Computed values

one-shot HSE06 on r2SCAN+rVV10 orbitals and geometries predicts that an antipolar Pbca Hf$_{0.5}$Zr$_{0.5}$O$_{2}$ (201) slab in vacuum (8 cation layers) (indices defined for lattice constants 10.0, 5.2, 5.1 Å, hafnium and zirconium occupying alternate planes, double-sided adsorption with 3 H$_{2}$O per side in a 75 Å² cell) (remark: not checked against measurements) has an energy with respect to the bulk monoclinic (P21/c) phase and isolated H$_{2}$O at 0 K of 188.6 meV per cation and an energy of the parent bulk crystal relative to the bulk monoclinic (P21/c) phase of 54.8 meV per cation.